[PET-OMat-S (machine-learned potential)] ZrSiS (space group P4/nmm), Zn on the Si site, 1 out of 8: energy of substitution = 0.93 eV
[r2SCAN+SOC] yttrium carbide Y4C5 (space group Pbam): density of states within about 0.4 eV of the Fermi energy = 0.347 states/eV per atom